DFT results

We ran DFT (PBEsol) on rhombohedral CuO₃Pr (R3̄c, No. 167) (+2.25% shear deformation between [112̄0] and [0001]) and found that its density of states within about 0.2 eV of the Fermi level is 1.584 states/eV per atom, its spin polarisation near the Fermi level is 75.12 %, its largest spin moment on one atom is 1.503 μB, its energy relative to the unstrained cell is 0.962 meV/atom and its shear stress is 1.233 GPa.
We ran EAM (force field) on tetragonal AgCu (P4/mmm, No. 123) (+1% uniaxial strain parallel to [100]) and found that its energy relative to the unstrained cell is 0.827 meV/atom and its uniaxial stress, positive in tension is 1.755 GPa.
When C14H16Cl2N2O6 (P-1) (-2.4% biaxial strain in the (100) plane) is calculated with rev-vdW-DF2, the theoretical band gap is 1.5 eV.
When hexagonal GeHfRu (P6̄m2, No. 187) (using the NbRuGe cell parameters) is calculated with DFT (PBEsol), the elastic Debye temperature is 311.6 K.
When BaVNiAs2 (I-4m2) (spins up-up-down) is calculated with DFT (PBEsol), the net magnetic moment is 0.1 μB/atom.
When monoclinic LaO₈Ta₂Y (C2, No. 5) (-1% (001) biaxial strain) is calculated with r2SCAN meta-GGA, the energy relative to the unstrained cell is 2.011 meV/atom and the mean in-plane stress, positive in tension is -2.264 GPa.
We ran AM05 on tetragonal FeSi₂Ta₂ (P4/mbm, No. 127) (at 6 gigapascals) and found that its theoretical band gap is 0.0 eV.
When monoclinic CuS₄W (P2/c, No. 13) (at 6 gigapascals) is calculated with HISS+SOC, the theoretical band gap is 0.0 eV.
We ran MACE-MPA-0 (machine-learned potential) on monoclinic Nb₂O₆Sc (P2₁, No. 4) and found that its formation energy is -3.0 eV/atom.
We ran PBEsol+SOC on hexagonal BiO₃Ti (P6₃/mmc, No. 194) (using the GdTiO₃ cell parameters) and found that its theoretical band gap is 0.0 eV.
When orthorhombic AlFe₁₄Ge (Cmmm, No. 65) is calculated with DFT (PBEsol), the bulk modulus is 174 GPa.
We ran HSE06 hybrid DFT on Al₂O₄Zn spinel (Fd3̄m, No. 227) (+2.4% (111) biaxial strain) and found that its theoretical smallest direct gap is 5.425 eV, its hole mass (harmonic mean over directions) is 0.901 m_e, its energy relative to the unstrained cell is 15.12 meV/atom and its mean in-plane stress, positive in tension is 10.39 GPa.
When Fe4PdAl5 (P4/mmm) is calculated with MACE-MPA-0 (machine-learned potential), the shear modulus (Hill average) is 85.26 GPa, the Young's modulus (Hill average) is 214.1 GPa, the elastic constant C11 is 203.0 GPa, the elastic constant C12 is 117.9 GPa, the elastic constant C13 is 111.3 GPa and the elastic constant C33 is 227.9 GPa.
When W3VCrN5 (R3m) (at 4.5 GPa) is calculated with HSE12s (remark: not the ground state), the net magnetic moment is 0.5 μB/atom.
We ran HSE06 hybrid DFT on monoclinic LiLuNaS₄Sb (P2/m, No. 10) and found that its density is 4.466 g/cm³, its mean distance to the nearest neighbour is 2.724 Å, its lattice constant a is 6.789 Å, its lattice constant b is 3.884 Å, its lattice constant c is 6.799 Å and its β of the conventional cell is 109.4 °.
We ran r2SCAN+rVV10 on tetragonal GaNi₈ (I4/mmm, No. 139) and found that its net magnetic moment is 0.5 μB/atom.